DFT results

RPBE//r2SCAN+rVV10 gives the reaction Al(OCH3)3* + 3 H* (on O) → Al vacancy holding 3 H + Al(OCH3)3(g) at a top Al atom (originally bonded to 3 O) on pristine α-Al2O3(0001) (1.37 nm² cell) (remark: not checked against measurements) a desorption energy of the etch product of 4.31 eV.
ωB97M-V//r2SCAN+rVV10 gives the reaction Zr(CH3)* + 3 F* → Zr vacancy + ZrF3(CH3)(g) at a top Zr atom (originally bonded to 6 F) on (-111) crystal plane of beta-phase ZrF4, as a surface (1.80 nm² cell) (remark: not checked against measurements) a desorption energy of the etch product of 2.63 eV.
ωB97M-V//r2SCAN+rVV10 predicts that the reaction ZrH4* → Zr vacancy + ZrH4(g) at a top Zr atom (originally bonded to 6 F) on (100) crystal plane of beta-phase ZrF4, as a surface (1.54 nm² cell) (remark: not checked against measurements) has a desorption energy of the etch product of 3.93 eV.
r2SCAN+rVV10 gives the reaction Hf(dmae)2* + 2 Cl* → Hf vacancy + HfCl2(dmae)2(g) (dmae = 2-dimethylaminoethoxide) at a top Hf atom (originally bonded to 4 O and 3 Cl) on Cl-terminated m-HfO2(-111) (9.2 Cl nm⁻²) (1.31 nm² cell) (remark: not checked against measurements; includes the strain of a crowded layer; may include a rearrangement of the surface) a desorption energy of the etch product of 2.14 eV.